the (101) Br5 Rb2 Sb1 surface [No. 62] was studied in r2SCAN+rVV10, where its ionization potential equals 5.8 eV.
the (0001) Ag2 Br6 Zr1 surface [No. 148] was studied in r2SCAN+rVV10, where its adsorption energy of CO by the try's functional equals -0.096 eV and its length of the adsorbed CO's bond equals 1.127 Å.
Within RPBE, the (112) B4 Mn2 Mo1 surface [No. 71] (remark: on (112), nearest to B and Mo) is found to have a barrier to splitting gaseous H2 in RPBE of 0.11 eV, a barrier to splitting adsorbed H2 in RPBE of 0.28 eV, a transition-state energy for splitting H2 in RPBE of 0.11 eV and an energy of H2's fragments side by side in RPBE of -0.14 eV.
the (001) Cu1 Ge3 La2 Ni4 surface [No. 99] (slab: large) was studied in r²SCAN, where its adsorption energy of H2O by r2SCAN equals -0.68 eV, its adsorption energy of NH3 by r2SCAN equals -0.62 eV and its adsorption energy of H2O less that of NH3 by r2SCAN equals -0.055 eV.
As8 In7 Rh1 S32 [No. 82] was studied in r2SCAN+rVV10 (remark: the magnetic order is undecided), where its magnetic moment equals 0.0 μB/atom.
A neutral oxygen vacancy in Co1 Ni1 O3 [No. 2] (O-rich conditions) was studied in r2SCAN+U, where its formation energy equals 2.1 eV.
O10 Sn3 Ti2 [No. 35] was studied in derived from HSE06, and from the study of self-trapping (r2SCAN, with the carrier's self-interaction removed), with any spin-orbit correction, where its theoretical band gap, with any spin-orbit shift, less the depth of the self-trapped hole's level equals 2.22 eV.
Within r²SCAN, Hf5 Te1 [No. 12] is found to have a bulk modulus of 108 GPa.
Within r²SCAN, B1 Re1 Ti1 [No. 189] is found to have a theoretical band gap of 0.0 eV.
Within r2SCAN+rVV10, B7 F56 In1 Sn16 [No. 8] is found to have a density of 4.29 g/cm³, an energy above competing phases of 18 meV/atom and a cohesive energy of 4.60 eV/atom.
Within r2SCANh, Ge1 Mg11 O36 Zn24 [No. 42] is found to have a formation energy of -2.0 eV/atom.
Within r²SCAN, the (001) Mo1 N1 Zr1 surface [No. 129] is found to have an adsorption energy of O by r2SCAN of 0.38 eV, an adsorption energy of N by r2SCAN of 1.25 eV and an adsorption energy of N less that of O by r2SCAN of 0.863 eV.
the (100) Ca1 S32 Y16 Zn7 surface [No. 215] was studied in r²SCAN, where its surface energy equals 0.6 J/m2.
Within the study of adsorption in HSE06 (starting from r2SCAN's structures), the (110) Al3 La5 Ni2 surface [No. 63] is found to have an adsorption energy of H by HSE06 of -0.828 eV, an adsorption energy of CO by HSE06 of -2.98 eV and an adsorption energy of H less that of CO by HSE06 of 2.15 eV.
Fe14 Mn1 Si1 [No. 221] was studied in r²SCAN, where its shear modulus equals 84 GPa and its Young's modulus equals 216 GPa.
Nb1 O8 Ti3 [No. 10] was studied in r²SCAN, where its bulk modulus equals 222 GPa.
Al1 C3 Ti4 [No. 194] was studied in r²SCAN, where its formation energy equals -0.9 eV/atom.
The (011) surface of Hf3NiC [Cmcm] was studied in r²SCAN, where its adsorption energy of H by r2SCAN equals -1.173 eV.
Within r²SCAN, H1 O1 Zr4 [No. 109] is found to have a theoretical band gap of 0.0 eV.
Within r²SCAN, the (001) monoclinic dicopper tin trisulfide surface is found to have a surface energy of 0.3 J/m2.
Dy2O3 [Ia-3] was studied in r²SCAN, where its bulk modulus equals 156 GPa. When Dy2O3 (Ia-3) is measured, the bulk modulus is 150 GPa (293 K).
Within r2SCAN+rVV10, MgBe2Te3 [Cc] is found to have an elongation of the equilibrium shape of 1.05, a share of the equilibrium shape on its main form of face of 34 % and a sphericity of the equilibrium shape of 0.90.
Within r²SCAN, the (210) surface of MgZn4Se5 [I-4] is found to have an ionization potential of 6.1 eV.
The (10-11) surface of LaPd6As4 [P-6m2] was studied in r²SCAN, where its surface energy equals 0.9 J/m2.
Within HSE, Al1 B2 O6 Sc1 [No. 148] is found to have a theoretical band gap of 6.5 eV.
the (221) Al1 Hf1 Zn2 surface [No. 123] was studied in GGA-PBEsol, where its surface energy equals 2.0 J/m2.
Ca5Sn2As6 [Pbam] was studied in r²SCAN, where its density equals 4.39 g/cm³, its energy above competing phases equals -15 meV/atom and its cohesive energy equals 3.67 eV/atom.
BaCu2SnS4 (CBTS) [No. 40] was studied in HSE, where its theoretical least direct gap equals 2.02 eV and its theoretical band gap with spin-orbit coupling equals 2.02 eV. Measurements on BaCu2SnS4 (P31) find a band gap of 1.95 eV. Measurements on BaCu2SnS4 (trigonal, P31) find a band gap of 1.88 eV.
Cu1 Ni2 Te4 [No. 227] was studied in r²SCAN, where its bulk modulus equals 75 GPa.
Within r²SCAN, the (10-14) ordered Ta0.5Nb0.5C surface [No. 166] (remark: on (10−14), N next to Ta, H to C and Ta) is found to have a barrier to splitting adsorbed NH3 in r2SCAN of 1.17 eV, a barrier to splitting gaseous NH3 in r2SCAN of 0.32 eV and a transition-state energy for splitting NH3 in r2SCAN of 0.318 eV.
Within the study of a defect (r2SCAN, against HSE06's band edges, with one trapped carrier's self-interaction removed), Si on Se's site in Zn3BeSe4 [P-43m] is found to have a defect's formation energy in mid-gap, under the growth that favours it of 2.44 eV.
Ni2 Th1 Zn3 [No. 191] was studied in r²SCAN, where its magnetic moment equals 0.0 μB/atom.